DFT results

With r2SCAN+rVV10, we obtain for Ba2Pd6BiSb (C2/m) a real part of the dielectric constant at a wavelength of 633 nm of -0.46 and an imaginary part of the dielectric function at 633 nm of 15.
Calculations on CaZn2Al4 (Cmmm) with DFT-r2SCAN yield a real part of the dielectric constant at a wavelength of 633 nm of -14 and an imaginary part of the dielectric function at 633 nm of 32.